DFT results

Calculations on Sn at the Ga position in InGa₃PSb₃ (R3m, No. 160) (on 1 of 12 sublattice sites) with PET-OMat-S (machine-learned potential) yield a substitution energy E_sub of 0.5 eV.